First-principles data

At the HSE12 level, VS2H in R3m, No. 160 shows an optical transition energy (median) of 4.760 eV.

According to PBE0, CsRb3Li2Sb2 in Pm, No. 6 has an optical transition energy (median) of 4.044 eV.

According to mBJ, Sn2PbGe2STe4 in P1, No. 1 has an optical transition energy (median) of 2.201 eV.

At the TASK level, ZrO2 in Pnma shows an optical transition energy (median) of 10.05 eV.